DFT results

r2SCAN+U gives Li₂Mn₃P₉O₂₈ (space group P1̄, No. 2) a modulus of rigidity of 45 GPa and a modulus of elasticity of 115 GPa. DFT (r2SCAN) gives TiFeCo₂ (space group Fm3̄m, No. 225) a modulus of rigidity of 104 GPa and a modulus of elasticity of 262 GPa. DFT (r2SCAN) predicts that Y2PtSe (space group P63/mmc) has a modulus of rigidity of 38 GPa and a modulus of elasticity of 99 GPa. DFT (r2SCAN) predicts that Ruddlesden-Popper Ba2SnO4 (space group I4/mmm) has a modulus of rigidity of 56 GPa and a modulus of elasticity of 144 GPa. r2SCAN+rVV10 predicts that KAu₃In₄ (space group P4/mmm, No. 123) has a modulus of rigidity of 16 GPa and a modulus of elasticity of 43 GPa. DFT (r2SCAN) predicts that Nb₃Se₄ (space group P6₃/m, No. 176) has a modulus of rigidity of 45 GPa and a modulus of elasticity of 113 GPa. DFT (r2SCAN) predicts that Ti₂VPd (space group P4/mmm, No. 123) has a modulus of rigidity of 54 GPa and a modulus of elasticity of 143 GPa. r2SCAN+rVV10 gives monazite-type strontium selenate a modulus of rigidity of 33 GPa and a modulus of elasticity of 84 GPa. r2SCAN+rVV10 gives KLi₂As (space group Pmmn, No. 59) a modulus of rigidity of 15 GPa and a modulus of elasticity of 37 GPa. DFT (r2SCAN) predicts that Pd₂Ag (space group Immm, No. 71) has a modulus of rigidity of 51 GPa and a modulus of elasticity of 138 GPa. r2SCAN+rVV10 predicts that ordered Ba₀.₂Sr₀.₈O (space group C2/m, No. 12) has a modulus of rigidity of 54 GPa and a modulus of elasticity of 136 GPa. DFT (r2SCAN) predicts that Sr₅Bi₃O₁₂ (space group P1̄, No. 2) has a modulus of rigidity of 54 GPa and a modulus of elasticity of 140 GPa.